DFT results

The band of the C-C stretch of CH bonded to two C and Hf (the higher in wavenumber of 2 such; 2 modes per cell) at the reacting site after the step O-Hf(C5H5)(NMe2)(OH)* + H2O → O-Hf(C5H5)(OH)2* + HNMe2 (earlier: HfCp(NMe2)3 binds at O-H and loses NMe2 as HNMe2, then H2O replaces the grafted group's NMe2 with OH, releasing HNMe2) on OH-terminated α-cristobalite SiO$_2$(101) with 4.9 single Si-OH groups per nm² (1.6 nm² cell) was studied in r2SCAN+rVV10 (remark: the product may have lower forms), where its average length of the bonds undergoing the stretching vibration equals 1.417 angstrom and its axial component of the bond's Cartesian interatomic force constant equals 28.8 eV/Å².